Simulation summary

Mn<sub>2</sub>SiO<sub>4</sub> olivine by r2SCAN+U → highest magnetic moment on any atom 4.26 μB, magnetization 0.00 T, energy by which FM order is favored over the best competing order -23 meV per magnetic atom [lab value: ordered moment 5 μB (orthorhombic, for Mn, 4.2 K)]
Fe5Ge (C2/m) by r2SCAN meta-GGA → highest magnetic moment on any atom 2.73 μB, magnetization 2.07 T, absolute spin polarisation at the Fermi level 23 %, energy by which FM order is favored over the best competing order 130 meV per magnetic atom